BeTeO4 (I-4, #82) was studied in LAK, where its formation energy equals -1.58 eV/atom. Within DFT (PBE), TaSiC2 (P3m1, #156) (remark: doubtful: it includes the strain energy of another functional's geometry) is found to have a formation energy of 0.02 eV/atom. Within MACE-MPA-0 (machine-learned potential), NiCsAs2Te7 (C2, #5) (remark: doubtful: it relaxed to a cell whose proportions differ from the given one's by over 8%) is found to have a formation energy of -0.16 eV/atom. Within rev-vdW-DF2, Os2N3F3 (C2, #5) is found to have a formation energy of -0.55 eV/atom. AgCoSi2 (Pmn21, #31) was studied in DFT (PBEsol), where its formation energy equals -0.05 eV/atom. Within vdW-DF-C09, FeScGe (P-62m, #189) is found to have a formation energy of -0.59 eV/atom. Within SCAN, wurtzite GaP (P63mc) (remark: doubtful: it includes the strain energy of another functional's geometry) is found to have a formation energy of -0.44 eV/atom. Experiment gives GaP (cubic, F-43m) a formation enthalpy of -102.5 kJ/mol (298 K). Within MACE-MPA-0 (machine-learned potential), ordered Ba0.5Sr0.5ZrO3 (P4/mmm, #123) is found to have a formation energy of -3.36 eV/atom. Within DFT-LDA, ordered Ca0.5Sr0.5HfO3 (P4/mmm, #123) (remark: doubtful: it includes the strain energy of another functional's geometry) is found to have a formation energy of -3.61 eV/atom. ordered In0.5GaAl0.5O3 (R3, #146) was studied in WC (remark: doubtful: it includes the strain energy of another functional's geometry), where its formation energy equals -2.09 eV/atom. CdSnSeTe (R3m, #160) was studied in r2SCAN+rVV10+SOC (remark: doubtful: it includes the strain energy of another functional's geometry), where its formation energy equals -0.40 eV/atom. CoAgSiO4 (C2221, #20) was studied in PBE+U, where its formation energy equals -1.85 eV/atom. ordered ScGa0.5Al0.5O3 (Cm, #8) was studied in MACE-MPA-0 (machine-learned potential), where its formation energy equals -3.04 eV/atom. NiPdPtSi6 (Imm2, #44) was studied in PET-OMat-S (machine-learned potential), where its formation energy equals -0.32 eV/atom. AlSc3N4 (Pmmm) was studied in DFT (PBE), where its formation energy equals -1.88 eV/atom. Within MACE-MPA-0 (machine-learned potential), NbRuPb2O6 (P4/mmm, #123) is found to have a formation energy of -1.66 eV/atom. Cr2Ba3O6 (I4/mmm, #139) was studied in PBE+U, where its formation energy equals -2.69 eV/atom. Within DFT (PBE), ordered CaZr0.5Ti0.5O3 (P4/mmm, #123) (remark: doubtful: it includes the strain energy of another functional's geometry) is found to have a formation energy of -3.08 eV/atom. BaMg2Bi2 (P-3m1) was studied in PET-OMat-S (machine-learned potential), where its formation energy equals -0.58 eV/atom. KLaSn2O6 (P4/mmm) was studied in r2SCAN meta-GGA, where its formation energy equals -2.37 eV/atom. MgAgLiTe2 (C2/m, #12) was studied in DFT (PBEsol), where its formation energy equals -0.33 eV/atom. TaBiPb2O6 (Pmm2, #25) was studied in rVV10, where its formation energy equals -1.86 eV/atom. Within DFT-LDA, AlB2N3 (Amm2, #38) (remark: doubtful: it includes the strain energy of another functional's geometry) is found to have a formation energy of -1.23 eV/atom. NbSi5C3Ge3 (P3m1) was studied in MACE-MPA-0 (machine-learned potential) (remark: doubtful: it includes the strain energy of another functional's geometry), where its formation energy equals 0.13 eV/atom.